Within transition-state theory on ωB97M-V//r2SCAN+rVV10, the reaction PH3 → PH2* + H* (with the H going to the surface's O, opening one of the surface's Si-O bonds) on dehydrated a-SiO₂ (1.4 free OH nm⁻², strained and exposed Si) (1.45 nm² supercell, gas pressure 10 Pa) (remark: r2SCAN+rVV10 missed its lab check on sticking probabilities; one patch of a glass that a learned potential made; the slab has a lower form) is found to have an Arrhenius activation energy referenced to the adsorbed state at 250 °C of 1.09 eV, a common logarithm of the forward reaction rate coefficient (per second, from the adsorbed state) at 250 °C of 1.8, a log10(k_−1/s⁻¹) for the reverse step at 250 °C of -3.5 and a log10 of the gross forward rate per site in s⁻¹ at 250 °C, not corrected for the reverse reaction of -5.1.